{"formula": "AgAlNiTa", "sg": "F-43m", "xc": "SevenNet-0 (machine-learned potential)", "remark": "without LO-TO splitting", "highest zone-center phonon frequency [cm-1]": 281}
{"formula": "AlFe2Si", "sg": "Fm-3m", "xc": "OFR2", "volume [Å³/atom]": 10.6}
{"formula": "tricarbon disulfide (C3S2)", "sg": "Cmce", "case": "+4.5% shear strain between [100] and [010]", "xc": "PBE0", "calculated smallest direct gap [eV]": 3.628}
{"formula": "O9SrTa7", "sg": "P4/mmm", "xc": "PBEsol", "bulk modulus [GPa]": 235}
{"formula": "Co9FePt2", "sg": "P3m1", "xc": "HSE03", "remark": "doubtful: the cell isn't fully relaxed", "calculated band gap [eV]": 0.00}
{"formula": "CH3SiNO", "sg": "Pnma", "case": "+1% biaxial strain in the (001) plane", "xc": "HSE06+BSE", "binding energy of the lowest direct exciton [eV]": 2.976, "energy of the lowest bright exciton [eV]": 6.133, "refractive index at 589 nm with excitons": 1.670}
{"formula": "RuSiTi", "sg": "Pnma", "case": "-2% uniaxial strain along [010]", "xc": "r2SCAN", "longest distance from Ru to its first shell of neighbours [Å]": 2.408, "mean transverse strain [%]": 0.712}
{"formula": "silver(I) dicyanamide (AgC2N3)", "sg": "Pnma", "case": "-1.5% biaxial strain in the (001) plane", "xc": "r2SCAN", "longest distance from Ag to its first shell of neighbours [Å]": 2.073, "strain normal to the (001) plane [%]": 2.185}